First-principles data

Q: What does r²SCAN give for B trapped at a vacancy of Ru in RuO2 (P42/mnm) (B next to 3 O) (remark: run without spin, though r2SCAN would give the crystal moments)?
A: The closest B-O contact is 1.38 Å and the B–vacancy distance (vacancy on the nearest ideal Ru site) is 1.03 Å.